{"compound": "TiTa7", "space_group": "P2/m", "method": "r²SCAN", "electronic DOS in a window of about ±0.2 eV centered on the Fermi energy [states/eV per atom]": 1.387}
{"compound": "CoBiTe", "space_group": "P2/m", "method": "LDA", "electronic DOS in a window of about ±0.2 eV centered on the Fermi energy [states/eV per atom]": 0.559}
{"compound": "TaWSe4", "system": "two-dimensional (2D) nanosheet", "method": "GGA-PBE", "electronic DOS in a window of about ±0.2 eV centered on the Fermi energy [states/eV per atom]": 0.535}
{"compound": "Ta2NbMoP4", "space_group": "P3m1", "method": "AM05", "electronic DOS in a window of about ±0.2 eV centered on the Fermi energy [states/eV per atom]": 0.314}
{"compound": "MnCoCuPb", "space_group": "F-43m", "method": "r²SCAN", "electronic DOS in a window of about ±0.2 eV centered on the Fermi energy [states/eV per atom]": 0.535, "average band velocity magnitude at E_F [10⁵ m/s]": 4.527, "electron spin polarization in an energy window around E_F [%]": -49.16, "max. atomic spin moment m_s [μB]": 3.779}
{"compound": "HfNbCN", "space_group": "R3m", "method": "r²SCAN", "electronic DOS in a window of about ±0.2 eV centered on the Fermi energy [states/eV per atom]": 0.326, "average band velocity magnitude at E_F [10⁵ m/s]": 6.803}
{"compound": "Mn2Ni", "space_group": "I4/mmm", "method": "GGA-PBE", "remark": "not the ground state", "electronic DOS in a window of about ±0.2 eV centered on the Fermi energy [states/eV per atom]": 1.404, "average band velocity magnitude at E_F [10⁵ m/s]": 2.551, "electron spin polarization in an energy window around E_F [%]": 25.51, "max. atomic spin moment m_s [μB]": 1.133}
{"compound": "FePdNi2", "space_group": "R3m", "method": "GGA-PBEsol", "electronic DOS in a window of about ±0.2 eV centered on the Fermi energy [states/eV per atom]": 1.206, "average band velocity magnitude at E_F [10⁵ m/s]": 2.649, "electron spin polarization in an energy window around E_F [%]": -67.70, "max. atomic spin moment m_s [μB]": 2.690}
{"compound": "TiBr3", "system": "two-dimensional (2D) nanosheet, uniaxial ε = -0.75% along the shortest lattice translation", "method": "GGA-PBE", "electronic DOS in a window of about ±0.2 eV centered on the Fermi energy [states/eV per atom]": 0.441, "electron spin polarization in an energy window around E_F [%]": 99.92, "max. atomic spin moment m_s [μB]": 0.739, "total energy per atom referenced to zero strain [meV per atom]": 0.138, "uniaxial stress (tension positive) [N/m]": -0.188}
{"compound": "Ta2PdS6", "system": "two-dimensional (2D) nanosheet", "method": "GGA-PBEsol", "electronic DOS in a window of about ±0.2 eV centered on the Fermi energy [states/eV per atom]": 0.158}
{"compound": "Pd4GeSi3", "space_group": "Pm", "system": "+3.6% biaxial strain in the (001) plane, other dimensions held", "method": "GGA-PBE", "electronic DOS in a window of about ±0.2 eV centered on the Fermi energy [states/eV per atom]": 0.266, "total energy per atom referenced to zero strain [meV per atom]": 34.22, "avg. in-plane stress (+ = tension) [GPa]": 8.971}
{"compound": "Cs2CuAsBr6", "space_group": "P4/mmm", "method": "GGA-PBEsol", "remark": "doubtful", "electronic DOS in a window of about ±0.2 eV centered on the Fermi energy [states/eV per atom]": 0.171}